an isolated pair of neutral F and Ge atoms, lowest electronic state found, relative to the separate atoms
functional: scalar-relativistic LDA
remark: not checked against measurements
interatomic potential at 1 Å: 34.23 eV
interatomic potential at 1.1 Å: 16.26 eV
interatomic potential at 1.2 Å: 5.809 eV
interatomic potential at 1.3 Å: -0.171 eV
interatomic potential at 1.4 Å: -3.509 eV
interatomic potential at 1.5 Å: -5.287 eV

an isolated pair of neutral Tc and La atoms, lowest electronic state found, relative to the separate atoms
functional: scalar-relativistic r2SCAN
remark: not checked against measurements; r2SCAN's free Tc atom has a configuration that isn't the lowest in CCSD(T); r2SCAN's free La atom has a configuration that isn't the lowest in CCSD(T)
interatomic potential at 1.1 Å: 155.8 eV
interatomic potential at 1.2 Å: 94.50 eV
interatomic potential at 1.3 Å: 56.16 eV
interatomic potential at 1.4 Å: 32.17 eV
interatomic potential at 1.5 Å: 17.12 eV
interatomic potential at 1.6 Å: 7.747 eV

single gas-phase pair of neutral Fe and Rb atoms, pair energy minus the sum of the isolated-atom energies, lowest state found
functional: scalar-relativistic Hartree-Fock
remark: not checked against measurements
interatomic potential at 0.6 Å: 891.1 eV
interatomic potential at 0.7 Å: 526.0 eV
interatomic potential at 0.8 Å: 311.0 eV
interatomic potential at 0.9 Å: 187.5 eV
interatomic potential at 1 Å: 119.5 eV
interatomic potential at 1.1 Å: 77.90 eV

an isolated pair of neutral Au and Bi atoms, lowest electronic state found, relative to the separate atoms
functional: scalar-relativistic r2SCAN
remark: not checked against measurements; lacks spin-orbit coupling, which matters here
interatomic potential at 2 Å: 2.162 eV
interatomic potential at 2.2 Å: -1.051 eV
interatomic potential at 2.4 Å: -2.169 eV

single gas-phase pair of neutral Fe and Se atoms, pair energy minus the sum of the isolated-atom energies, lowest state found
functional: scalar-relativistic MP2
remark: not checked against measurements
interatomic potential at 0.4 Å: 2772.3 eV
interatomic potential at 0.45 Å: 1937.1 eV
interatomic potential at 0.5 Å: 1401.0 eV
interatomic potential at 0.6 Å: 790.9 eV
interatomic potential at 0.7 Å: 467.6 eV
interatomic potential at 0.8 Å: 279.6 eV

single gas-phase pair of neutral Zr and I atoms, pair energy minus the sum of the isolated-atom energies, lowest state found
functional: scalar-relativistic PBE0
remark: not checked against measurements
interatomic potential at 1.4 Å: 58.03 eV
interatomic potential at 1.5 Å: 39.38 eV
interatomic potential at 1.6 Å: 26.18 eV
interatomic potential at 1.8 Å: 10.06 eV
interatomic potential at 2 Å: 2.229 eV
interatomic potential at 2.2 Å: -1.437 eV

an isolated pair of neutral Mg and Nb atoms, lowest electronic state found, relative to the separate atoms
functional: scalar-relativistic CCSD(T)
remark: not checked against measurements
interatomic potential at 1.5 Å: 13.99 eV
interatomic potential at 1.6 Å: 9.874 eV
interatomic potential at 1.8 Å: 4.792 eV
interatomic potential at 2 Å: 2.095 eV
interatomic potential at 2.2 Å: 0.716 eV
interatomic potential at 2.4 Å: 0.019 eV

an isolated pair of neutral Be and V atoms, lowest electronic state found, relative to the separate atoms
functional: scalar-relativistic PBE0
remark: not checked against measurements
interatomic potential at 0.3 Å: 886.7 eV
interatomic potential at 0.35 Å: 607.9 eV
interatomic potential at 0.4 Å: 432.7 eV
interatomic potential at 0.45 Å: 318.8 eV
interatomic potential at 0.5 Å: 241.4 eV
interatomic potential at 0.6 Å: 144.3 eV

single gas-phase pair of neutral I and Pt atoms, pair energy minus the sum of the isolated-atom energies, lowest state found
functional: scalar-relativistic MP2
remark: not checked against measurements
interatomic potential at 1.1 Å: 215.7 eV

single gas-phase pair of neutral B and Ag atoms, pair energy minus the sum of the isolated-atom energies, lowest state found
functional: scalar-relativistic Hartree-Fock
remark: not checked against measurements
interatomic potential at 1.5 Å: 3.715 eV
interatomic potential at 1.6 Å: 2.229 eV
interatomic potential at 1.8 Å: 0.512 eV

single gas-phase pair of neutral Zn and Kr atoms, pair energy minus the sum of the isolated-atom energies, lowest state found
functional: scalar-relativistic CCSD(T)
remark: not checked against measurements
interatomic potential at 0.35 Å: 4742.5 eV
interatomic potential at 0.4 Å: 3300.5 eV
interatomic potential at 0.45 Å: 2375.0 eV
interatomic potential at 0.5 Å: 1730.5 eV
interatomic potential at 0.6 Å: 979.6 eV
interatomic potential at 0.7 Å: 558.7 eV

an isolated pair of neutral C and Pd atoms, lowest electronic state found, relative to the separate atoms
functional: scalar-relativistic ωB97M-V
remark: not checked against measurements
interatomic potential at 0.15 Å: 9088.6 eV
interatomic potential at 0.2 Å: 5361.1 eV
interatomic potential at 0.25 Å: 3378.8 eV
interatomic potential at 0.3 Å: 2211.2 eV
interatomic potential at 0.35 Å: 1502.3 eV
interatomic potential at 0.4 Å: 1059.0 eV

single gas-phase pair of neutral I and Ir atoms, pair energy minus the sum of the isolated-atom energies, lowest state found
functional: scalar-relativistic r2SCAN
remark: not checked against measurements; lacks spin-orbit coupling, which matters here
interatomic potential at 2 Å: -0.172 eV
interatomic potential at 2.2 Å: -2.363 eV

single gas-phase pair of neutral B and K atoms, pair energy minus the sum of the isolated-atom energies, lowest state found
functional: scalar-relativistic ωB97M-V
remark: not checked against measurements
interatomic potential at 1.3 Å: 8.736 eV
interatomic potential at 1.4 Å: 6.271 eV
interatomic potential at 1.5 Å: 4.552 eV
interatomic potential at 1.6 Å: 3.259 eV
interatomic potential at 1.8 Å: 1.418 eV
interatomic potential at 2 Å: 0.269 eV

single gas-phase pair of neutral Co and W atoms, pair energy minus the sum of the isolated-atom energies, lowest state found
functional: scalar-relativistic r2SCAN
remark: not checked against measurements
interatomic potential at 0.3 Å: 10876.0 eV
interatomic potential at 0.35 Å: 7183.3 eV
interatomic potential at 0.4 Å: 4842.1 eV
interatomic potential at 0.45 Å: 3367.7 eV
interatomic potential at 0.5 Å: 2408.6 eV
interatomic potential at 0.6 Å: 1290.3 eV

single gas-phase pair of neutral Cu and Pb atoms, pair energy minus the sum of the isolated-atom energies, lowest state found
functional: scalar-relativistic r2SCAN
remark: not checked against measurements
interatomic potential at 0.35 Å: 8325.5 eV
interatomic potential at 0.4 Å: 5711.6 eV
interatomic potential at 0.45 Å: 4043.6 eV
interatomic potential at 0.5 Å: 2906.9 eV
interatomic potential at 0.6 Å: 1533.4 eV
interatomic potential at 0.7 Å: 856.8 eV